First-principles data

MgZn3SeTe3 (Cm), neutral Te-on-Se antisite, 32-atom cell, from the pure elements
functional: r²SCAN
remark: doubtful: it includes the strain energy of another functional's geometry
formation energy: 0.6 eV

In2Al5GaSb2As6 (Fmm2)
functional: PET-OMat-S (machine-learned potential)
shear modulus (Hill average): 31.62 GPa
Young's modulus (Hill average): 79.86 GPa
highest zone-centre vibration of the computed cell: 349.1 cm⁻¹
energy of mixing from InAl3SbAs3 and InGa3SbAs3 in the Pmm2 structure: -2.888 meV/atom
Poisson's ratio (Hill average): 0.263
Vickers hardness (empirical estimate): 4.774 GPa

K₃CrH₆ (Fm-3m, cubic)
functional: GGA-PBEsol
largest spin moment on one atom: 2.219 μB

ordered Sr₃Al₀.₅Ga₀.₅O (Fm-3m, cubic)
functional: GGA-PBEsol
bulk modulus: 43 GPa

β-TeI (C2/m), sheet, 1 layer
functional: r²SCAN+D3(BJ)
electron effective mass: 0.37 electron masses

tetragonal double perovskite Ba₂YTaO₆, (100) facet, film thickness 8.9 Å
functional: r²SCAN+D3(BJ)-ATM
surface energy: 1.4 J/m²

In₃Se (R-3m, rhombohedral), (10-10) facet, film thickness 5.7 Å
functional: HSE
calculated band gap: 0.0 eV

MgZrPtPd (F-43m), neutral Pd-on-Pt antisite, 32-atom cell, from the pure elements
functional: r²SCAN
formation energy: 0.8 eV

LaCu₂InGe (P4/nmm, tetragonal)
functional: PET-OMAD-S (machine-learned potential)
formation energy: -0.5 eV per atom

Ta₄In (C2/m, monoclinic), (100) facet, film thickness 13.5 Å
functional: GGA-PBEsol
surface energy: 3.4 J/m²

NbSe5, Te substituting for Se (next to 1 Nb and 2 Se) in a sheet, 1 in 30
functional: r²SCAN
density of states within about 0.4 eV of the Fermi level: 0.256 states/eV per atom

Sr₃Ca₄ (I4/mmm, tetragonal)
functional: PET-MAD-S 1.6 (machine-learned potential)
remark: doubtful: it relaxed to a cell whose proportions differ from the given one's by over 8%; without LO-TO splitting
highest zone-center phonon: 147 cm⁻¹

CoNi₄Cu₃ (P2/m, monoclinic), neutral nickel vacancy (next to 8 Cu and 4 Ni), 32 atoms/cell
functional: GGA-PBEsol
mean outward shift of the defect site's first shell of neighbours: -0.018 Å
largest shift of a host atom: 0.039 Å

1T-SiTe₂, silver atom occupying a silicon lattice site, 1-in-9 replacement
functional: rev-vdW-DF2
substitution energy: 0.2 eV

HgP₂ (P6₃/mmc, hexagonal), (11-20) facet, film thickness 6.6 Å
functional: GGA-PBEsol
surface energy: 0.6 J/m²

CdBr2 (R-3m), sheet, 3 layers
functional: rVV10
ionization energy: 7.3 eV

ordered In₀.₇₅Ga₀.₂₅Te₀.₃₇₅Se₀.₆₂₅ (P3m1, trigonal), neutral indium vacancy (site 3 of 6), 48 atoms/cell
functional: HISS
remark: doubtful
net spin moment of the cell: 1 μB

Zr2CS MAX phase (P63/mmc), (11-20) surface, 6.8 Å film
functional: GGA-PBEsol
density of states within about 0.2 eV of the Fermi level: 0.557 states/eV per atom

Sr₄Ca₆Pd₃Ir (P1, triclinic)
functional: PET-MAD-S 1.6 (machine-learned potential)
transverse speed of sound in a polycrystal: 1.766 km/s
elastic Debye temperature: 185.3 K

BaScAs (P4/nmm)
functional: r²SCAN
lattice constant a: 4.351 Å
lattice constant c: 10.74 Å
density: 4.201 g/cm³
mean distance to the nearest neighbour: 2.993 Å
shortest distance between two atoms: 2.774 Å

Cd₂HfSnO₆ (R3, rhombohedral), aluminum atom occupying a tin lattice site, 1-in-4 replacement
functional: HSE
calculated widest gap near the Fermi level: 3.117 eV
calculated gap between filled and empty levels: 0.329 eV
net spin moment of the cell: 1 μB
largest spin moment on one atom: 0.166 μB

CoPt2Ni (Cm), Cu substituting for Ni (site 3 of 3), 1 in 12
functional: SevenNet-l3i5 (machine-learned potential)
substitution energy: -0.4 eV

CrTi₂ZrN₄ (R3m, rhombohedral), oxygen atom occupying a nitrogen lattice site (next to 3 Cr and 3 Ti), 1-in-16 replacement
functional: HSE
density of states within about 0.4 eV of the Fermi level: 0.236 states/eV per atom
spin polarisation near the Fermi level: -11.44 %
net spin moment of the cell: 8.139 μB
largest spin moment on one atom: 2.398 μB

CdO, (10-10) film, about 13 Å thick, with Te for the outermost O
functional: HSE
remark: doubtful
work function: 4.1 eV

Y₂NbFeSi₂ (P-4m2, tetragonal), ruthenium atom occupying an iron lattice site, 1-in-4 replacement
functional: r²SCAN
lattice constant a: 3.959 Å
lattice constant c: 7.535 Å
mean distance from the doped site to its 8 nearest neighbours: 2.693 Å
change in volume per atom: -0.029 %

Ti5O9 (P-1), Mn substituting for Ti (site 1 of 6), 1 in 10
functional: r²SCAN
lattice constant a: 5.582 Å
lattice constant b: 7.123 Å
lattice constant c: 8.465 Å
mean distance from the doped site to its 6 nearest neighbours: 2.112 Å
change in volume per atom: 0.174 %

ordered Sn₀.₅Si₃Ge₂.₅C (P1, triclinic), phosphorus atom occupying a germanium lattice site (site 1 of 5), 1-in-10 replacement
functional: rev-vdW-DF2
density of states within about 0.4 eV of the Fermi level: 0.147 states/eV per atom

MgTi4InN2 (P-6m2)
functional: r²SCAN
lattice constant a: 3.073 Å
lattice constant c: 14.19 Å

MgH₂OCl₂ (Pnma, orthorhombic), (001) facet, film thickness 16.9 Å
functional: GGA-PBEsol
calculated smallest direct gap: 2.291 eV

Lu₂O₂Se (P-3m1, trigonal)
functional: HSE
volume: 16 Å³ per atom

BaAsF (Cmcm, orthorhombic), (001) facet, film thickness 6.5 Å
functional: vdW-DF
ionization energy: 2.9 eV

Ca₅Ga₂Al (Fmmm, orthorhombic), indium atom occupying a gallium lattice site, 1-in-8 replacement
functional: HSE
density of states within about 0.4 eV of the Fermi level: 0.565 states/eV per atom